Simulation summary

At the hybrid DFT (HSE06) level, MnCoGe (P63/mmc) (remark: doubtful: it includes the strain energy of another functional's geometry) shows a formation energy of -0.05 eV/atom. According to DFT-PBEsol, Ca2LaYMg4Si4 (C2/m) (remark: without LO-TO splitting) has a highest zone-center phonon frequency of 345 cm-1. According to PBEsol+DMFT, hcp Fe (P63/mmc) has a largest lasting moment of a d shell in the paramagnet of 0.316 μB, a largest instantaneous moment of a d shell of 1.855 μB and a mass enhancement of the quasiparticles of 1.537. According to DFT (r2SCAN), Sr3Mn2O5 (Immm) has a density of states within about 0.2 eV of the Fermi level of 0.132 states/eV per atom, a spin polarisation near the Fermi level of 12.35 % and a largest spin moment on one atom of 3.398 μB.